DFT results

Formula; Case; Functional; Remark; Energy change on going from the flat-lying to the heaped or upright form [eV]
supported Zn_4 cluster on SiC(0001) (4H polytype, one terminal H on every top Si site); adsorbed without reacting with the surface; rev-vdW-DF2; "the same calculation in r2SCAN+rVV10 missed its lab check; a larger cell may hold a lower, longer shape"; -0.25